Computed values

Task: estimate the r2SCAN + a Boltzmann size-effect model result for Ge2Sc [Cmcm] ((001) single crystal, in-plane transport perpendicular to [100], fully diffuse surface scattering (p = 0)) (remark: not checked against measurements; its bulk resistivity comes from a calculation that missed its lab check).
Answer: resistivity of a 5 nm wide square wire at 295 K 74.8 μΩ cm, resistivity of a 10 nm wide square wire at 295 K 52.2 μΩ cm and resistivity of a 20 nm wide square wire at 295 K 41.1 μΩ cm

Task: estimate the optB88-vdW on rev-vdW-DF2 geometries result for an ordered monolayer of the thiol C8H18S (R-SH → RS* + ½ H2, R = octyl) on unmodified ruthenium (0001) (coverage 4.54 molecules nm⁻², 2 per surface cell) (remark: not checked against measurements; noisy by about 0.05 eV).
Answer: work function of the bare surface 5.32 eV

Task: estimate the transition-state theory on r2SCAN-D4//PBE0-D3(BJ) result for the gas-phase reaction InCl2(OMe) → InHCl2 + HCHO (remark: not checked against measurements).
Answer: log10(k∞/s⁻¹) at 200 °C -1.7, log10(k∞/s⁻¹) at 300 °C 0.8 and log10(k∞/s⁻¹) at 400 °C 2.7

Q: What does r2SCAN + harmonic transition-state theory give for an O vacancy near the interface of amorphous HfO2 on amorphous InGaZn4O7 (1.8 Å into the amorphous InGaZn4O7 from interface 1, total charge +2, reaction: H in the O vacancy + H on a nearby anion → the vacancy + H2) (remark: one path at one site in one model; only H's modes are counted, with one too many at the saddle; no tunnelling; not checked against measurements)?
A: The H/D KIE for the reverse step at 125 °C is 1.4 and the H/D KIE for the reverse step at 400 °C is 1.3.

Task: estimate the r2SCAN with semicore states result for an O atom (bonded to 2 In and 1 Ga at 1.87 to 2.10 Å) in amorphous InGaZnO4 cooled from the melt at 270 K/ps (defect-free quenched configuration #3) (remark: such values missed their lab check; a learned potential made the glass).
Answer: ¹⁷O quadrupole coupling C_Q (eQV_zz/h) 5.97 MHz

Q: What does rev-vdW-DF2 give for the reaction AlCl* → Al* + Cl* on Al-terminated RuAl(100)?
A: The Al-Cl bond length in the transition state (breaking bond) is 3.65 Å, the transition-state imaginary-mode wavenumber with immobile slab atoms, sign dropped is 58 cm⁻¹, the net Bader charge of the adsorbate at the transition state is -0.90 e and the E_ZPE(TS) − E_ZPE(IS) is -0.01 eV.

Q: What does DD-r2SCAN give for Sb on N's site in beta-Si3N4 [P63/m] (on the N site with 3 Si neighbours at a mean 1.74 Å, net spin 0 μB at charge 0 and 1 μB at charge -1) (remark: it has rearranged away from the named sites; one charge is never the lowest (negative U); the carrier changes its orbital on the way; from an extrapolated curve; such barriers missed their lab check, and real ones can be far lower)?
A: The height of the crossing point above the initial-state minimum in the configuration coordinate diagram, electron capture at q = 0 is 0.00 eV.

Task: estimate the r2SCAN-D4/SMD//B3LYP-D4 with no outer waters and a literature proton hydration energy result for the aqueous equilibrium [Sc(NH3)(H2O)7]³⁺ ⇌ [Sc(NH3)(OH)(H2O)4]²⁺ + 2 H2O + H⁺ (remark: the same calculation in ωB97M-V/SMD missed its lab check; the method's mean absolute error on like measurements is 4.0 log units).
Answer: −log Ka at 25 °C -2.5

Task: estimate the RPA on r2SCAN's orbitals result for amorphous Al2O3 with one added Li atom (q = +1 e, averaged over the simulation cells) (remark: not checked against measurements; a learned potential made the glass; from 1 of 4 cells).
Answer: correction to the r2SCAN migration barrier, 10 Å from the minimum-energy site 0.03 eV

Task: estimate the r2SCAN+rVV10 result for wz-AlN with a cation-site Gd concentration of 16.7% ((0001) film, εxx = εyy = +2%, single SQS cell (Al40Gd8N48)) (remark: not checked against measurements).
Answer: clamped static relative permittivity perpendicular to the c axis 9.74 and static dielectric tensor component ε33 at fixed strain 11.95

Task: estimate the HSE06 result for an O atom (bonded to 1 H at 1.03 Å and 1 Si at 1.58 Å with an angle of 126°; bonded to the added H; 1.5 Å into the amorphous SiO2 from the interface at the C face (000-1) of 4H-SiC) at interstitial H (charge -1; 0.7 Å into the amorphous SiO2 from the interface at the C face (000-1) of 4H-SiC) in a stack of nitrided SiO2/4H-SiC (polar faces) (remark: one small model of the interface; the H stays a proton, with its electrons on the stack's own atoms).
Answer: ground-state IAO charge of O -0.89 e

Task: estimate the r2SCAN+rVV10 result for a surface O atom (bonded to H and Hf, and to Si of the adsorbate; 0.1 Å above the adsorbate-free surface's top heavy atom) beside intact adsorbed SiF4 on HfO2(-111) (monoclinic, hydroxylated, 2.3 terminal OH nm⁻² + 2.3 bridging OH nm⁻²) (adsorbed at an areal density of 0.76/nm²).
Answer: interatomic distance between bonded O and H atoms 0.96 Å, interatomic distance between bonded O and Hf atoms 2.11 Å and O–Si bond length to the adsorbate 1.80 Å